Calculated properties

Compound, System, Method, Remark, "Vertical defect level above the valence band edge of amorphous InGa3Zn2O8, charge state -1 to -2 [eV]", Relaxation energy after the vertical transition from charge -1 to -2 [eV], Mass-weighted structural difference between the equilibrium geometries in charge states -1 and -2 [amu^½ Å]
oxygen interstitial near the heterointerface of an amorphous Al2O3 film on amorphous InGa3Zn2O8, "1.9 Å into the amorphous InGa3Zn2O8 from interface 1, bonded to 2 Ga + 1 Zn at charge +1, bonded to 1 Ga + 1 In + 1 Zn at charge -2", HSE, one site in one model; a metastable level; includes a wider rearrangement of the stack; the defect moves or rebonds away from this site; not converged with the cell's size; its depth differs with its charge; this method missed its lab check; includes rebonding, 3.41, 2.39, 26.9